Computed values

1. intermetallic Au₃Ag₂In₃ in P6₃/mcm, Ni_Ag center, 1 out of 8: BEEF-vdW (remark: doubtful: it includes the strain energy of another functional's geometry) substitution energy 0.58 eV